Simulation summary

DFT (r2SCAN) gives YCrSb₃ in Pbcm an average volume per atom of 24.4 Å³ per atom.
DFT (r2SCAN) predicts that Cu₂Au₄Zn₅ in P2/m has an average volume per atom of 15.3 Å³ per atom.